Simulation summary

1. Ag2CuIn (P3m1): MACE-MPA-0 (machine-learned potential) (remark: without LO-TO splitting) top optical phonon 182 cm⁻¹
2. Al2NP (P4/mmm): PET-MAD-S 1.6 (machine-learned potential) (remark: without LO-TO splitting) top optical phonon 585 cm⁻¹
3. HfZrI4Cl4 (P2): PBE+D3(BJ) (remark: without LO-TO splitting) top optical phonon 360 cm⁻¹
4. TaNb3As2P2 (Cm), -0.8% uniaxial strain along [010]: PET-OMat-S (machine-learned potential) (remark: without LO-TO splitting) top optical phonon 390 cm⁻¹